Simulation summary

Co₇Au₂ in P-31m, on the lattice of Pd7Au2 / PBEsol / mean nearest-neighbor separation: 2.546 angstrom / ⟨dNN⟩ (Co site, 12-fold coordination): 2.752 angstrom